Calculated properties

r2SCAN predicts that cubic Co₂FeSi [#225] has a net spin moment of 1.50 μ_B/atom. Experimentally, Co2FeSi (Fm-3m) has a saturation moment per atom of 1.49 μB (at 4.2 or 5 K).
r2SCAN+rVV10 gives rhombohedral LiSr₂As [#160] a net spin moment of 0.00 μ_B/atom.
r2SCAN+rVV10 predicts that RhTe2 [Pa-3] has a net spin moment of 0.00 μ_B/atom.
r2SCAN+rVV10 predicts that tetragonal LuSc₅Au₆Sb₈ [#82] has a net spin moment of 0.00 μ_B/atom.
r2SCAN+rVV10 gives triclinic InGaSe₃S₂ [#1] a net spin moment of 0.00 μ_B/atom.
r2SCAN+U gives trigonal Ti₂V₄O₉ [#165] a net spin moment of 0.00 μ_B/atom.
r2SCAN+rVV10 predicts that orthorhombic Cs₃In₂BiAs₂ [#64] has a net spin moment of 0.00 μ_B/atom.
r2SCAN gives RuAsP [Pmn21] a net spin moment of 0.00 μ_B/atom.
r2SCAN+rVV10 gives orthorhombic Mg₂PdAgGeSb [#25] a net spin moment of 0.00 μ_B/atom.
PBEsol gives hexagonal ThGeC₆ [#186] a net spin moment of 0.00 μ_B/atom.
r2SCAN+rVV10 gives monoclinic SbSF [#14] a net spin moment of 0.00 μ_B/atom.
r2SCAN predicts that Mg2ZnN2 [P3m1] has a net spin moment of 0.00 μ_B/atom.
HSE06 predicts that cubic BaLaAlGeO₆ [#216] has a net spin moment of 0.00 μ_B/atom.
r2SCAN gives orthorhombic Fe₂Pd [#63] a net spin moment of 2.12 μ_B/atom.
r2SCAN gives tetragonal MgZrTi₂N₄ [#123] a net spin moment of 0.00 μ_B/atom.
r2SCAN gives tetragonal Zn₂AuGaTe₄ [#121] a net spin moment of 0.00 μ_B/atom.